DFT results

scalar-relativistic CCSD(T) gives a pair of neutral Cl and Ag atoms in vacuum (lowest-energy spin-unrestricted solution found) (remark: unlike r2SCAN's) a net unpaired electron count at an internuclear distance of 0.4 Å of 0.00.
LAK on r2SCAN geometries predicts that a Zn atom (bonded to 4 O at 1.95 to 2.06 Å) in amorphous oxide with a metal composition of In:Ga:Zn = 5:1:6 (defect-free, melt-quenched sample 3) (remark: such values missed their lab check; a learned potential made the glass) has a zinc-67 quadrupolar coupling C_Q of -19.2 MHz.
ωB97M-V/SMD//B3LYP-D4 with no outer waters gives aqueous [Mo(OH)5(H2O)]⁻ (distorted octahedral, triplet) a smallest Wiberg bond order among the Mo–OH bonds of 0.52, a largest Mo–O(hydroxo) Wiberg bond index of 0.80 and a molybdenum–water Wiberg bond order (WBO) of 0.21.
rev-vdW-DF2 gives an adsorption layer of NH3 on the molybdenum/nitrogen-terminated (001) facet of beta-phase Mo2N (cell cross-section 1.08 nm^2) a work function at an adsorbate density of 0.9 nm⁻² of 3.51 eV, an average QTAIM (Bader) charge per adsorbate at 0.9 nm⁻² of 0.07 e, a work function at an adsorbate density of 3.7 nm⁻² of 2.60 eV, an average QTAIM (Bader) charge per adsorbate at 3.7 nm⁻² of -0.02 e, a work function at an adsorbate density of 5.6 nm⁻² of 2.56 eV and an average QTAIM (Bader) charge per adsorbate at 5.6 nm⁻² of -0.09 e.
r2SCAN+rVV10 gives HfO2:Gd,Ge (P21/c monoclinic), Gd on 12.5% and Ge on 6.25% of cation sites, compensating vacancies on 3.12% of O sites (fully relaxed, single Hf26Gd4Ge2O62 SQS) (remark: a more distorted form of the stress-free monoclinic phase is lower) an εr^S (static, mean) of 17.3, a lowest eigenvalue of the clamped static dielectric tensor of 15.1, an intermediate principal component of the static permittivity tensor (clamped) of 17.6 and an ε_max^S (static, largest principal value) of 19.3.
B2GP-PLYP-D3(BJ)//ωB97X-D3(BJ) gives the gas-phase dissociative ionization e⁻ + TiMeF3 → TiF3 + CH3⁺ + 2 e⁻ (remark: not checked against measurements) a thermochemical reaction threshold ΔE(0 K) of 12.20 eV.
r2SCAN-D4//ωB97X-D3(BJ) predicts that the gas-phase dissociative electron attachment e⁻ + In(C5Me5) → In + C5Me5⁻ (remark: not checked against measurements) has a thermochemical reaction threshold ΔE(0 K) of 1.57 eV.
rev-vdW-DF2//PBE0-D3(BJ) gives the gas-phase reaction SiH2F2 → SiF2 + H2 (remark: not checked against measurements) a molar enthalpy of reaction at 298 K of 119.7 kJ/mol.
optB88-vdW on rev-vdW-DF2 geometries predicts that an ordered monolayer of the alcohol C4H10O (R-OH → RO* + ½ H2, R = butyl) on pristine Ru(0001) (molecules packed at 4.54 per nm², 2 to a cell) (remark: not checked against measurements) has a SAM formation energy per molecule vs the unfunctionalized surface and gas-phase precursor (negative if exothermic) of -1.16 eV.
LDA gives Ba-Ta co-doped m-ZrO2 (P21/c), 3.12 cat% Ba and 6.25 cat% Ta (fully relaxed, single Zr29Ta2BaO64 SQS) (remark: not checked against measurements) a shortest axis of the pseudocubic unit cell of 5.095 Å, a median of the three pseudocubic lattice parameters of 5.196 Å and a longest cell edge in the pseudocubic setting of 5.234 Å.
r2SCAN+rVV10 gives polar orthorhombic (Pca21) Hf0.5Zr0.5O2 with Ca on 3.12% of the cation sites and compensating vacancies on 1.56% of the O sites ((111) film at +3% biaxial strain, one quasi-random Zr16Hf15CaO63 cell, uniform polarization reversal with the polar and spacer layers swapping roles) (remark: this method missed its lab check; real films switch at far lower fields) a forward intrinsic coercive field (maximum-slope estimate from the switching path) of 11.6 MV/cm and an intrinsic coercive field for backward switching, from the steepest slope of the energy path of 10.7 MV/cm.
HSE06 gives F on O's site in HfO2 in Pca21 (in its lowest form at each charge) (remark: not checked against measurements) a P_min (q = +1, EF at VBM), lowest principal value of the elastic dipole tensor Pij (P > 0 for expansion) of -2.9 eV, a P2 (principal elastic dipole components ordered P1 ≤ P2 ≤ P3, positive = expansive), q = +1, EF = E_VBM of 1.8 eV and a highest principal component of the elastic dipole tensor, P_max (charge state +1, Fermi level at the valence band maximum, positive for expansion of the host) of 3.6 eV.
PBE0-D3(BJ)//ωB97X-D3(BJ) predicts that the gas-phase dissociative electron attachment e⁻ + WF6(PMe3) → WF6⁻ + PMe3 (remark: not checked against measurements) has a thermochemical reaction threshold ΔE(0 K) of -2.28 eV.
transition-state theory on HSE06-D3(BJ)//r2SCAN+rVV10 gives tetrakis(dimethylamido)molybdenum adsorbed on a full inhibitor layer of aniline (bound by aniline + OH* → C6H6N* + H2O; 4.5 per nm²) on OH-terminated amorphous Al2O3 (7.2 OH nm⁻²) (lateral cell area 1.11 nm², under 10 Pa of gas) (remark: not checked against measurements; one patch of a glass that a learned potential made; the slab has a lower form; with estimated vibrations) a log10(equilibrium coverage) of the molecularly adsorbed species at 250 °C, as a fraction of sites and with reactions neglected of -8.8.
r2SCAN with semicore states predicts that a Ga atom (bonded to 4 O at 1.84 to 1.90 Å) in amorphous oxide with a metal composition of In:Ga:Zn = 1:3:6 (defect-free, melt-quenched sample 3) (remark: such values missed their lab check; a learned potential made the glass) has a ⁷¹Ga NMR quadrupolar coupling parameter C_Q of 8.1 MHz.
HSE06 predicts that O in an interstitial position (O_i) in ZnTe in F-43m (remark: a further charge may be stable; a lower state may be missing; this method missed its lab check) has a most positive stable charge state of 0.00 e and a minimum stable charge q_min of -2 e.